Computed values

According to DFT-HSE06, Ca<sub>2</sub>FeN<sub>2</sub> [C2/m, monoclinic] (remark: not the ground state) has a total magnetic moment per atom of 0.60 μB per atom.